DFT results

According to r2SCAN, for the best-conducting or the mean polarisation, KSrNb2O6 (No. 123) has a lowest plasmon energy for the most conductive or the average polarisation of 1.77 eV.
At the r²SCAN level, Ba8CaTe3O18 (No. 14) (remark: without LO-TO splitting) shows a highest optical phonon frequency at Γ of 722 1/cm.
According to r²SCAN, Lu4SnCN2 (P3m1) has a formation energy per atom of -1.3 eV/atom.
According to r2SCAN+D4 with spin-orbit coupling, AcAsS (No. 11) (element: As) has an electric field gradient V_zz at the As site of -32.27 10²¹ V/m², a η_Q(As) of 0.35, a ⁷⁵As quadrupole coupling constant of 242.6 MHz and a ⁷⁵As NQR frequency of 123.8 MHz.